first transition state (TS1) for aqueous Sn-O scission in the SnO model cluster Sn(OH)-OSnOH by HF in the presence of H3O⁺, 3 further explicit waters, etchant at 1 mol/L, its parts already together, a path on which the metal first binds the new group; at this point: Sn-F forms; ωB97M-V/SMD//B3LYP-D4; Sn–O(leaving group) Wiberg bond index 0.53; IAO charge on the central Sn atom 1.21 e; IAO partial charge of the leaving oxygen atom -0.87 e; WBI(Sn–F, forming) 0.08